Relaxed structures from a DFT study of Fe on Si's site at the C core of the Lomer edge dislocation in SiC (F-43m)

They can include metastable forms and reference structures, such as a clean host or a free molecule. Learned potentials proposed many of the starting structures, and made any amorphous part.

The defect in the dipole's cell (C280FeSi279, net moment 4 μB), relaxed in r2SCAN:
560
Lattice="15.3561 -15.482 -1.5404 15.3562 15.482 1.5401 0 0 12.3218" pbc="T T T"
Si 15.314 -13.819 0
C 16.97 -12.723 0
C 13.918 -12.649 0.001
Si 15.751 -9.393 0.002
Si 18.829 -9.441 0
Si 12.738 -9.32 0
Si 9.73 -9.209 0
C 20.432 -8.353 0
C 14.277 -8.265 0
C 17.316 -8.302 0.001
C 8.188 -8.198 -0.001
C 11.27 -8.209 0
Si 6.649 -5.163 0
Si 9.725 -5.163 0
Si 12.733 -5.073 0
Si 15.73 -4.99 0
Si 18.819 -4.948 0
Si 21.963 -4.884 0.003
Si 25.115 -4.879 0.001
C 8.187 -4.178 0
C 5.178 -4.06 0
C 11.196 -4.06 0
C 14.162 -3.907 0
C 17.212 -3.861 0
C 20.336 -3.791 0
C 26.743 -3.788 0
C 23.53 -3.704 0.006
Si 7.037 -1.04 0
Si 9.337 -1.04 0
Si 4.177 -0.677 0
Si 12.196 -0.678 0
Si 1.125 -0.581 -0.001
Si 15.247 -0.584 0
Si 18.351 -0.517 0.001
Si 28.73 -0.512 -0.002
Si 21.542 -0.37 0.003
Si 25.528 -0.379 0.003
C 15.067 -14.905 1.54
Si 14.076 -11.563 1.54
Si 17.124 -11.631 1.54
C 18.761 -10.56 1.54
C 15.666 -10.487 1.54
C 12.678 -10.374 1.54
Si 8.187 -7.186 1.54
Si 11.272 -7.188 1.54
Si 14.286 -7.196 1.54
Si 17.326 -7.191 1.54
Si 20.434 -7.205 1.541
Si 23.542 -7.209 1.541
C 6.641 -6.179 1.541
C 9.733 -6.178 1.54
C 12.776 -6.119 1.54
C 15.787 -6.083 1.54
C 18.867 -6.074 1.54
C 21.985 -6.04 1.542
Si 8.187 -3.175 1.54
Si 5.25 -3.017 1.54
Si 11.123 -3.017 1.54
Si 14.039 -2.822 1.54
Si 17.094 -2.76 1.54
Si 20.253 -2.669 1.541
Si 26.83 -2.666 1.542
Si 23.542 -2.544 1.541
C 6.771 -2.049 1.54
C 9.603 -2.049 1.54
C 3.929 -1.759 1.54
C 12.444 -1.759 1.54
C 15.462 -1.671 1.54
C 18.556 -1.613 1.541
C 28.528 -1.61 1.54
C 21.768 -1.483 1.541
Si 6.234 1.435 1.54
Si 10.14 1.435 1.54
Si 3.048 1.598 1.54
Si 13.326 1.597 1.54
Si 16.415 1.661 1.541
Si 19.435 1.757 1.541
Si 27.651 1.757 1.539
Si 22.253 2.084 1.544
Si 24.834 2.082 1.549
C 8.188 2.409 1.54
C 4.781 2.656 1.54
C 11.595 2.655 1.54
C 14.761 2.757 1.54
C 17.813 2.829 1.541
C 20.7 3.045 1.541
C 26.386 3.046 1.541
C 23.544 3.318 1.542
Si 6.623 5.946 1.54
Si 9.753 5.946 1.54
Si 12.902 6.04 1.54
Si 15.982 6.085 1.54
Si 18.993 6.161 1.54
Si 22.004 6.27 1.539
C 8.187 7.111 1.54
C 11.298 7.13 1.54
C 14.416 7.178 1.54
C 17.454 7.217 1.54
C 20.462 7.27 1.539
Si 18.996 10.409 1.54
Si 12.908 10.537 1.538
Si 15.997 10.495 1.54
C 14.514 11.625 1.539
C 17.567 11.575 1.54
C 25.316 -1.483 1.552
Si 15.314 -13.819 3.081
C 16.97 -12.723 3.081
C 13.918 -12.649 3.08
Si 15.751 -9.394 3.079
Si 18.829 -9.442 3.08
Si 12.738 -9.32 3.081
Si 9.73 -9.209 3.081
C 20.431 -8.355 3.08
C 14.276 -8.265 3.08
C 17.316 -8.302 3.079
C 8.188 -8.198 3.082
C 11.27 -8.209 3.081
Si 6.649 -5.163 3.081
Si 9.725 -5.163 3.081
Si 12.733 -5.073 3.081
Si 15.73 -4.99 3.081
Si 18.82 -4.949 3.081
Si 21.964 -4.883 3.08
Si 25.121 -4.881 3.08
C 8.187 -4.178 3.081
C 5.178 -4.06 3.081
C 11.196 -4.06 3.081
C 14.163 -3.907 3.081
C 17.213 -3.861 3.081
C 20.337 -3.792 3.081
C 26.748 -3.793 3.08
C 23.541 -3.697 3.08
Si 7.037 -1.04 3.08
Si 9.337 -1.04 3.081
Si 4.176 -0.677 3.081
Si 12.197 -0.678 3.081
Si 1.125 -0.582 3.081
Si 15.248 -0.584 3.081
Si 18.352 -0.517 3.081
Si 28.732 -0.515 3.08
Si 21.548 -0.368 3.081
Si 25.54 -0.367 3.08
C 5.897 0.377 3.08
C 10.477 0.376 3.081
C 2.799 0.515 3.081
C 13.575 0.514 3.08
C 16.662 0.575 3.081
C 19.759 0.672 3.081
C 27.327 0.674 3.08
C 22.724 1.065 3.081
C 24.361 1.064 3.081
Si 8.188 3.577 3.08
Si 4.908 3.761 3.08
Si 11.467 3.761 3.08
Si 14.606 3.85 3.081
Si 17.655 3.918 3.081
Si 20.607 4.099 3.081
Si 26.48 4.099 3.081
Si 23.544 4.286 3.081
C 6.597 4.783 3.08
C 9.779 4.783 3.08
C 12.97 4.921 3.081
C 16.065 4.993 3.081
C 19.053 5.106 3.081
C 22.013 5.266 3.081
C 25.074 5.268 3.081
Si 11.295 8.279 3.08
Si 14.405 8.29 3.08
Si 17.443 8.286 3.08
Si 20.46 8.292 3.081
C 9.742 9.445 3.081
C 12.863 9.408 3.08
C 15.943 9.4 3.08
C 18.954 9.361 3.081
Si 14.634 12.725 3.08
Si 17.69 12.66 3.08
C 16.267 13.812 3.08
C 15.069 -14.903 4.622
Si 14.086 -11.555 4.616
Si 17.128 -11.629 4.62
C 18.763 -10.559 4.62
C 15.672 -10.482 4.617
C 12.678 -10.376 4.621
Si 8.187 -7.185 4.622
Si 11.272 -7.188 4.621
Si 14.287 -7.197 4.621
Si 17.326 -7.192 4.62
Si 20.434 -7.205 4.62
Si 23.542 -7.209 4.62
C 6.641 -6.178 4.621
C 9.734 -6.178 4.621
C 12.777 -6.12 4.621
C 15.787 -6.083 4.621
C 18.867 -6.075 4.621
C 21.985 -6.04 4.619
Si 8.187 -3.175 4.621
Si 5.25 -3.017 4.621
Si 11.123 -3.017 4.621
Si 14.039 -2.822 4.621
Si 17.094 -2.76 4.621
Si 20.253 -2.669 4.62
Si 26.83 -2.666 4.619
Si 23.542 -2.544 4.62
C 6.771 -2.049 4.621
C 9.603 -2.049 4.621
C 3.929 -1.759 4.621
C 12.444 -1.759 4.621
C 15.462 -1.671 4.621
C 18.556 -1.613 4.621
C 28.527 -1.61 4.621
C 21.768 -1.483 4.62
C 25.316 -1.483 4.609
Si 6.234 1.435 4.621
Si 10.14 1.435 4.621
Si 3.048 1.598 4.621
Si 13.326 1.597 4.621
Si 16.415 1.661 4.62
Si 19.435 1.757 4.62
Si 27.651 1.757 4.622
Si 22.253 2.084 4.617
Si 24.834 2.082 4.612
C 8.188 2.409 4.621
C 4.781 2.656 4.621
C 11.595 2.655 4.621
C 14.761 2.757 4.621
C 17.813 2.829 4.62
C 20.7 3.045 4.62
C 26.386 3.046 4.62
C 23.544 3.318 4.62
Si 6.622 5.945 4.621
Si 9.753 5.945 4.621
Si 12.902 6.04 4.621
Si 15.982 6.085 4.621
Si 18.993 6.161 4.621
Si 22.004 6.27 4.622
C 8.187 7.11 4.621
C 11.299 7.129 4.621
C 14.417 7.178 4.621
C 17.454 7.217 4.621
C 20.462 7.27 4.622
Si 18.996 10.409 4.621
Si 12.91 10.534 4.621
Si 15.999 10.494 4.621
C 14.516 11.623 4.621
C 17.567 11.575 4.621
C 24.353 1.056 6.143
Si 15.326 -13.812 6.16
C 16.979 -12.72 6.16
C 13.94 -12.63 6.15
Si 15.752 -9.394 6.16
Si 18.83 -9.441 6.161
Si 12.738 -9.322 6.161
Si 9.73 -9.211 6.162
C 20.433 -8.353 6.161
C 14.277 -8.266 6.161
C 17.316 -8.302 6.161
C 8.188 -8.199 6.162
C 11.27 -8.21 6.162
Si 6.649 -5.162 6.161
Si 9.725 -5.162 6.161
Si 12.734 -5.073 6.161
Si 15.73 -4.99 6.161
Si 18.819 -4.949 6.161
Si 21.963 -4.884 6.158
Si 25.115 -4.879 6.16
C 8.187 -4.178 6.161
C 5.178 -4.06 6.161
C 11.196 -4.06 6.161
C 14.163 -3.907 6.161
C 17.212 -3.861 6.161
C 20.336 -3.791 6.161
C 26.744 -3.788 6.161
C 23.53 -3.704 6.155
Si 7.037 -1.04 6.161
Si 9.337 -1.04 6.161
Si 4.177 -0.677 6.161
Si 12.196 -0.678 6.161
Si 1.125 -0.581 6.162
Si 15.247 -0.584 6.161
Si 18.351 -0.517 6.16
Si 28.73 -0.512 6.163
Si 21.542 -0.37 6.158
Si 25.528 -0.38 6.158
C 5.898 0.377 6.161
C 10.477 0.376 6.161
C 2.8 0.516 6.162
C 13.575 0.514 6.161
C 16.662 0.575 6.161
C 19.757 0.672 6.16
C 27.328 0.678 6.163
C 22.723 1.062 6.155
Si 8.188 3.577 6.161
Si 4.91 3.762 6.161
Si 11.467 3.761 6.161
Si 14.607 3.85 6.161
Si 17.656 3.917 6.161
Si 20.608 4.096 6.16
Si 26.481 4.096 6.16
Si 23.551 4.28 6.161
C 6.598 4.783 6.161
C 9.779 4.783 6.161
C 12.971 4.921 6.161
C 16.066 4.992 6.161
C 19.054 5.105 6.162
C 22.017 5.26 6.165
C 25.076 5.265 6.162
Si 11.295 8.279 6.161
Si 14.405 8.29 6.162
Si 17.443 8.286 6.162
Si 20.459 8.293 6.162
C 9.742 9.445 6.161
C 12.863 9.408 6.162
C 15.943 9.4 6.162
C 18.954 9.362 6.162
Si 14.634 12.725 6.162
Si 17.69 12.661 6.161
C 16.267 13.812 6.161
C 25.249 -1.517 7.638
C 15.095 -14.896 7.701
Si 14.086 -11.557 7.701
Si 17.13 -11.628 7.701
C 18.765 -10.558 7.701
C 15.672 -10.483 7.701
C 12.677 -10.379 7.701
Si 8.188 -7.185 7.701
Si 11.272 -7.188 7.701
Si 14.287 -7.197 7.701
Si 17.326 -7.192 7.701
Si 20.435 -7.204 7.701
Si 23.542 -7.207 7.701
C 6.641 -6.178 7.701
C 9.734 -6.178 7.701
C 12.777 -6.12 7.701
C 15.787 -6.083 7.701
C 18.867 -6.074 7.701
C 21.986 -6.036 7.701
Si 8.187 -3.175 7.701
Si 5.25 -3.017 7.701
Si 11.124 -3.017 7.701
Si 14.039 -2.822 7.701
Si 17.092 -2.76 7.701
Si 20.251 -2.667 7.701
Si 26.811 -2.652 7.706
Si 23.543 -2.54 7.692
C 6.771 -2.049 7.701
C 9.603 -2.049 7.701
C 3.93 -1.759 7.702
C 12.444 -1.759 7.701
C 15.462 -1.671 7.701
C 18.554 -1.612 7.701
C 28.522 -1.602 7.705
C 21.762 -1.477 7.7
Si 6.237 1.435 7.701
Si 10.14 1.435 7.701
Si 3.054 1.6 7.701
Si 13.326 1.597 7.701
Si 16.415 1.661 7.701
Si 19.434 1.755 7.699
Si 27.688 1.779 7.699
Si 22.251 2.078 7.686
Si 24.85 2.051 7.671
C 8.189 2.409 7.701
C 4.784 2.656 7.701
C 11.595 2.655 7.701
C 14.762 2.757 7.701
C 17.814 2.828 7.701
C 20.701 3.042 7.7
C 26.387 3.038 7.701
C 23.555 3.3 7.705
Si 6.623 5.946 7.701
Si 9.753 5.946 7.701
Si 12.902 6.04 7.702
Si 15.983 6.085 7.702
Si 18.994 6.161 7.702
Si 22.005 6.269 7.703
C 8.188 7.111 7.701
C 11.299 7.13 7.702
C 14.417 7.178 7.702
C 17.455 7.216 7.702
C 20.463 7.27 7.702
Si 18.996 10.409 7.701
Si 12.908 10.537 7.703
Si 15.997 10.495 7.702
C 14.514 11.625 7.703
C 17.567 11.575 7.701
Si 15.326 -13.812 9.242
C 16.979 -12.72 9.242
Si 15.752 -9.394 9.243
Si 18.83 -9.441 9.242
Si 12.738 -9.322 9.241
Si 9.73 -9.211 9.241
C 20.433 -8.352 9.242
C 14.277 -8.266 9.241
C 17.316 -8.302 9.242
C 8.188 -8.199 9.241
C 11.27 -8.21 9.241
Si 6.648 -5.162 9.241
Si 9.725 -5.162 9.241
Si 12.734 -5.073 9.241
Si 15.73 -4.99 9.241
Si 18.819 -4.948 9.241
Si 21.966 -4.878 9.241
Si 25.114 -4.875 9.241
C 8.187 -4.178 9.242
C 5.178 -4.06 9.242
C 11.196 -4.06 9.241
C 14.163 -3.907 9.241
C 17.212 -3.861 9.241
C 20.336 -3.79 9.241
C 26.738 -3.784 9.241
C 23.536 -3.692 9.241
Si 7.039 -1.04 9.242
Si 9.338 -1.04 9.242
Si 4.182 -0.677 9.242
Si 12.196 -0.678 9.242
Si 1.137 -0.58 9.242
Si 15.247 -0.584 9.241
Si 18.347 -0.518 9.241
Si 28.749 -0.493 9.241
Si 21.523 -0.372 9.241
Fe 25.619 -0.33 9.241
C 5.901 0.377 9.242
C 10.478 0.376 9.242
C 2.809 0.517 9.242
C 13.575 0.514 9.242
C 16.661 0.576 9.241
C 19.755 0.67 9.241
C 27.438 0.768 9.241
C 22.714 1.068 9.242
C 24.264 1.074 9.242
Si 8.189 3.578 9.242
Si 4.911 3.762 9.242
Si 11.467 3.761 9.242
Si 14.607 3.85 9.242
Si 17.656 3.916 9.242
Si 20.61 4.094 9.242
Si 26.479 4.092 9.241
Si 23.551 4.274 9.242
C 6.598 4.784 9.242
C 9.779 4.783 9.242
C 12.971 4.921 9.242
C 16.067 4.992 9.242
C 19.056 5.104 9.241
C 22.02 5.258 9.241
C 25.075 5.262 9.241
Si 11.294 8.281 9.242
Si 14.404 8.291 9.242
Si 17.443 8.286 9.242
Si 20.459 8.293 9.241
C 9.74 9.447 9.242
C 12.862 9.41 9.243
C 15.942 9.4 9.242
C 18.954 9.362 9.242
Si 14.629 12.729 9.243
Si 17.689 12.661 9.241
C 16.267 13.813 9.242
C 13.94 -12.63 9.252
C 15.069 -14.903 10.78
Si 14.086 -11.555 10.787
Si 17.128 -11.628 10.783
C 18.763 -10.559 10.782
C 15.672 -10.482 10.786
C 12.678 -10.376 10.782
Si 8.187 -7.185 10.781
Si 11.272 -7.188 10.781
Si 14.287 -7.197 10.782
Si 17.326 -7.192 10.782
Si 20.435 -7.203 10.782
Si 23.542 -7.207 10.782
C 6.641 -6.178 10.781
C 9.734 -6.178 10.781
C 12.777 -6.12 10.781
C 15.787 -6.083 10.782
C 18.866 -6.074 10.782
C 21.986 -6.036 10.782
Si 8.187 -3.175 10.782
Si 5.25 -3.017 10.782
Si 11.123 -3.017 10.782
Si 14.038 -2.822 10.782
Si 17.092 -2.76 10.782
Si 20.251 -2.667 10.782
Si 26.812 -2.651 10.776
Si 23.543 -2.54 10.791
C 6.771 -2.049 10.782
C 9.603 -2.05 10.782
C 3.93 -1.759 10.782
C 12.444 -1.759 10.782
C 15.462 -1.671 10.782
C 18.554 -1.612 10.782
C 28.522 -1.602 10.778
C 21.762 -1.477 10.782
C 25.248 -1.516 10.844
Si 6.237 1.435 10.782
Si 10.14 1.435 10.782
Si 3.054 1.6 10.782
Si 13.326 1.597 10.782
Si 16.415 1.661 10.782
Si 19.434 1.755 10.784
Si 27.688 1.779 10.784
Si 22.25 2.078 10.797
Si 24.85 2.051 10.812
C 8.189 2.409 10.782
C 4.784 2.656 10.782
C 11.595 2.655 10.782
C 14.761 2.757 10.782
C 17.814 2.828 10.782
C 20.701 3.042 10.783
C 26.387 3.038 10.782
C 23.555 3.3 10.778
Si 6.623 5.946 10.782
Si 9.753 5.946 10.782
Si 12.902 6.04 10.782
Si 15.982 6.085 10.782
Si 18.994 6.161 10.781
Si 22.005 6.269 10.78
C 8.187 7.111 10.782
C 11.298 7.13 10.782
C 14.416 7.178 10.782
C 17.455 7.216 10.781
C 20.463 7.27 10.781
Si 18.995 10.41 10.782
Si 12.904 10.54 10.782
Si 15.996 10.496 10.782
C 14.512 11.625 10.782
C 17.566 11.575 10.782
C 5.898 0.377 12.322
C 10.477 0.376 12.322
C 2.8 0.516 12.322
C 13.575 0.514 12.322
C 16.662 0.575 12.322
C 19.757 0.671 12.323
C 27.328 0.678 12.319
C 22.723 1.062 12.328
C 24.353 1.056 12.34
Si 8.188 3.578 12.322
Si 4.91 3.762 12.322
Si 11.467 3.761 12.322
Si 14.607 3.85 12.322
Si 17.656 3.917 12.322
Si 20.608 4.096 12.323
Si 26.481 4.096 12.323
Si 23.551 4.28 12.323
C 6.598 4.784 12.322
C 9.779 4.783 12.322
C 12.97 4.921 12.322
C 16.066 4.992 12.322
C 19.054 5.105 12.322
C 22.017 5.26 12.318
C 25.076 5.265 12.321
Si 11.294 8.281 12.322
Si 14.404 8.291 12.321
Si 17.443 8.286 12.321
Si 20.459 8.293 12.321
C 9.74 9.447 12.322
C 12.861 9.41 12.321
C 15.942 9.4 12.321
C 18.954 9.362 12.321
Si 14.629 12.729 12.32
Si 17.689 12.661 12.322
C 16.267 13.813 12.321
